We ran GGA-PBEsol on Y solute substituting for Ir at the edge dislocation with Burgers vector 1/2⟨110⟩ in iridium in Fm-3m (slip vector 1/2⟨110⟩ on (111), line sense along ⟨112⟩, one defect per 9.4 Å of dislocation length) and found that its distance from Y to its nearest atom (in the bulk) is 2.76 Å and its Löwdin charge of Y (in the bulk) is -0.41 e.
When an extra Y atom in silicon-rich hydrogenated amorphous silicon nitride (SiN:H) with 13% H (charge +1, mean over cells' lowest sites) is calculated with r²SCAN (remark: this method missed its lab check; the glass is a bond-switching model), the distance from Y to its nearest atom is 2.10 Å.
When an interstitial Y atom in a-SiC:H with 42% H (charge state q = +1, lowest-energy site per supercell, averaged over supercells) is calculated with r²SCAN (remark: this method missed its lab check; the glass is a bond-switching model), the distance from Y to its nearest atom is 2.03 Å.